Computed values

VIrO5 in No. 15 / DFT (r2SCAN) / mass density: 5.85 g cm⁻³ / decomposition energy (negative if stable): 65 meV atom⁻¹ / E_coh: 5.30 eV per atom / total DOS at the Fermi energy: 0.11 per eV per atom
zirconium(IV) chloride in No. 29, neutral missing Zr atom, Zr-rich conditions / r2SCAN+rVV10 / formation enthalpy: 11.22 eV